Simulation summary

Within r2SCAN+rVV10, a neutral Ba vacancy defect in PtBaSb (space group P-6m2, No. 187) (under barium-rich conditions) is found to have a formation energy of 4.72 eV.

C on O's site in MgTeO4 (space group P2/c) (site 4g at 0.28 0.4 0.07) was studied in r2SCAN with HSE06 band edges, where its (+2/+1) thermodynamic transition level above the valence band edge equals 0.44 eV, its (+2/+1) thermodynamic transition level below the conduction band edge equals 3.17 eV, its (+1/0) thermodynamic transition level above the valence band edge equals 2.33 eV, its (+1/0) thermodynamic transition level below the conduction band edge equals 1.28 eV, its (0/−2) thermodynamic transition level above the valence band edge equals 3.42 eV and its (0/−2) thermodynamic transition level below the conduction band edge equals 0.19 eV.

the ZnBa₂Se₃(101) surface (space group Pnma, No. 62) (terminated by Ba over 2 Se and Se) was studied in r2SCAN+rVV10, where its displacement of surface barium atoms away from the middle of the slab equals -0.42 angstrom.

the Be₂Si₂As₃P(110) surface (space group C2, No. 5) (terminated by half a plane of As over Be, from the bulk band edges) was studied in DFT (r2SCAN), where its ionisation energy equals 5.00 eV.

Within r2SCAN+rVV10 with HSE06 band edges, Co on Sn's site in Cs2CdSn3Se8 (space group P212121) (site 4a at 0.23 0.43 0.98) is found to have a (+1/0) thermodynamic transition level above the valence band edge of 0.43 eV, a (+1/0) thermodynamic transition level below the conduction band edge of 1.58 eV, a (0/−1) thermodynamic transition level above the valence band edge of 0.87 eV, a (0/−1) thermodynamic transition level below the conduction band edge of 1.15 eV, a (−1/−2) thermodynamic transition level above the valence band edge of 1.69 eV and a (−1/−2) thermodynamic transition level below the conduction band edge of 0.33 eV.

Within r2SCAN+U, the BaFe₂P₂O₇F₂(021) surface (space group Pmmn, No. 59) (terminated by O (out of OF) over 2 O, F (out of OF) and P) is found to have an offset of occupied surface levels above the VB edge of 0.19 eV, an energy separation of unfilled surface states below the conduction-band bottom of 0.48 eV and a mean in-plane tensile surface stress of 1.0 N/m.

Within r2SCAN with HSE06 band edges, Mg on In's site in CuZn2InSe4 (space group I-42m) (remark: further charges may be stable) is found to have a no. of unpaired e⁻ (charge 0) of 1 and a no. of unpaired e⁻ (charge -1) of 0.00.

the B2 BePd(100) surface (space group Pm-3m, No. 221) (terminated by Pd over Be) was studied in DFT (r2SCAN), where its electron work function equals 4.88 eV.

Tm incorporated on the K sublattice in cubic antiperovskite K₃OI (in the growth limit that most favours this defect) was studied in r2SCAN+rVV10 with HSE06 band edges (remark: further charges may be stable), where its defect formation energy E^f for a mid-gap Fermi level equals 3.88 eV.

Zr₄InN₃ (space group P6₃/mmc, No. 194) was studied in DFT (r2SCAN), where its cell volume per atom equals 14.7 Å³ per atom.

Within r2SCAN+rVV10 with HSE06 band edges, N on Te's site in AgInTe2 (space group I-42d) is found to have a (0/−1) thermodynamic transition level above the valence band edge of 0.03 eV and a (0/−1) thermodynamic transition level below the conduction band edge of 0.96 eV.

SrBr3 (space group Pmmn) was studied in r2SCAN+rVV10, where its E_exf per unit area equals 11.3 meV Å⁻², its exfoliation energy E_exf equals 36 meV atom⁻¹, its exfoliation energy E_exf referenced to a more stable stacking sequence equals 14.4 meV Å⁻², its density of states D(EF) of the free-standing layer equals 0.11 per eV per atom and its single-layer work function Φ equals 6.15 eV.

Li incorporated on the Ca sublattice in calcium scandate (space group Cmcm, No. 63) was studied in r2SCAN with HSE06 band edges, where its no. of unpaired e⁻ (charge +1) equals 0.00, its no. of unpaired e⁻ (charge 0) equals 1 and its no. of unpaired e⁻ (charge -1) equals 0.00.

Within DD-RSH-CAM, Cu vacancy in CuMg2GaSe4 (space group I-42m) is found to have a (0/−1) thermodynamic transition level above the valence band edge of 0.14 eV and a (0/−1) thermodynamic transition level below the conduction band edge of 2.91 eV.

SrSI (space group C2/m) was studied in r2SCAN+rVV10, where its convex hull distance ΔE_hull equals 34 meV atom⁻¹, its E_coh per atom equals 3.93 eV/atom, its crystallographic density Dx equals 3.84 g cm⁻³ and its formation energy per atom including spin-orbit coupling equals -1.759 eV/atom.

Within DFT (r2SCAN), the Pt₂LuSi₂(100) surface (space group P4/nmm, No. 129) (terminated by Pt2LuSi2 over Pt2LuSi2) is found to have a mean in-plane tensile surface stress of 2.9 N/m.

Within r2SCAN with HSE06 band edges, N incorporated on the O sublattice in Ba₂BO₃Br (space group P-3m1, No. 164) (in the growth limit that most favours this defect) is found to have a defect formation energy ΔHD,q (q = +1, EF = EV) of 0.94 eV, a defect formation energy ΔHD,q (q = 0, EF = EV) of 1.82 eV and a defect formation energy ΔHD,q (q = -1, EF = EV) of 4.54 eV.

Hole self-trapping in Cu₂Sr₄O₇ (space group P2₁/c, No. 14) was studied in DFT (r2SCAN), where its self-trapping energy EST equals 0.13 eV, its trap level above the valence band edge equals 0.49 eV, its energy cost of the lattice distortion equals 0.36 eV and its activation energy for hopping equals 0.09 eV.

Within r2SCAN with HSE06 band edges, Mo on the Y site in yttrium molybdate (space group Pba2, No. 32) (4c lattice site at (0.19, 0.5, 0.47) in reduced coordinates) is found to have an E_ZPL (electron capture, initial charge +2) of 3.03 eV, a reorganisation energy λ for electron capture by a centre of charge +2 of 0.68 eV, an avg. phonon energy (e⁻ capture at q = +2) of 93 meV, a lower limit on the Huang–Rhys factor for electron capture by a center of charge +2 of 7.2, a classical electron capture barrier ΔEb (initial charge +2) of 2.05 eV and a luminescence band maximum for radiative capture of an electron by the defect with charge +2 of 2.35 eV.

Within DFT (r2SCAN), the Zn₂GeAs₃(001) surface (space group Cc, No. 9) (terminated by Zn₂Ge over 3 As) is found to have an electron work function of 3.85 eV.

Within hybrid DFT (HSE06), F on S's site in LaPS4 (space group I41/acd) (site 32g at 0.1 0.11 0.0) is found to have a (+1/−1) thermodynamic transition level above the valence band edge of 1.94 eV and a (+1/−1) thermodynamic transition level below the conduction band edge of 1.59 eV.

Silicon dissolved at low concentration in Sc₅S₆ (space group C2/m, No. 12) was studied in DFT (r2SCAN) (remark: it replaces S; with a chemical potential of -3.11 eV for the replaced atom), where its heat of solution with respect to the pure elemental solute equals 0.23 eV.

Al incorporated on the Si sublattice in paracelsian-type Ga₂SrSi₂O₈ (crystallographic site 4e at (0.06, 0.08, 0.74), synthesis conditions most favoring the defect) was studied in r2SCAN with HSE06 band edges (remark: further charges may be stable), where its defect formation energy E^f for a mid-gap Fermi level equals 0.94 eV.

Cu on Mg's site in Rb4Mg3H10 (space group Cmce) (site 8f at 0 0.12 0.84) was studied in hybrid DFT (HSE06) (remark: further charges may be stable), where its (+3/+1) thermodynamic transition level above the valence band edge equals 0.67 eV, its (+3/+1) thermodynamic transition level below the conduction band edge equals 3.80 eV, its (+1/−1) thermodynamic transition level above the valence band edge equals 2.44 eV and its (+1/−1) thermodynamic transition level below the conduction band edge equals 2.03 eV.